Computed values

monoclinic BiSbTe3 (P2/m), W_{Bi}, an ordered alloy by HSE -> nearest-neighbour distance dNN of W (neighbour: Te), charge +2 2.72 Å, off-center displacement of W (charge state +2) 0.26 Å, nearest-neighbour distance dNN of W (neighbour: Te), charge +1 2.75 Å, off-center displacement of W (charge state +1) 0.24 Å, nearest-neighbour distance dNN of W (neighbour: Te), charge 0 2.80 Å, off-center displacement of W (charge state 0) 0.26 Å